First-principles data

r2SCAN run on Ni4Al (Imma, orthorhombic), (0 0 1) facet, t_film = 5.9 Å finished: net magnetic moment = 0.4 μB/atom
PBEsol run on MnCo4 (I4/m, tetragonal), (1 1 0) facet, t_film = 7.7 Å finished: net magnetic moment = 1.8 μB/atom
PBEsol run on Mn4CuAl5 (P4/mmm, tetragonal), (1 1 0) facet, t_film = 5.8 Å finished: net magnetic moment = 1.1 μB/atom
BEEF-vdW run on MnHgTe2 (R-3m, rhombohedral) finished: net magnetic moment = 0.8 μB/atom
HSE03 run on V3CrSe8 (R-3m, rhombohedral), two-dimensional crystal, 2-layer slab (remark: doubtful: the cells may be in different spin or electronic states, so their differences needn't come from the stated change) finished: net magnetic moment = 0.5 μB/atom
BLYP run on Co3Si (I4/mmm, tetragonal), (1 0 0) facet, t_film = 5.3 Å finished: net magnetic moment = 0.8 μB/atom
PBEsol run on Co10NiPtAl4 (Imm2, orthorhombic) finished: net magnetic moment = 0.8 μB/atom
r2SCAN run on Cr4AgZnTe2Se6 (R3m, rhombohedral) finished: net magnetic moment = 0.8 μB/atom